Calculated properties

## ditantalum silicide (I4/mcm), biaxial ε_∥ = +1.2%, (110) plane
hybrid DFT (HSE06) results
volume per atom: 16.2 Å³/atom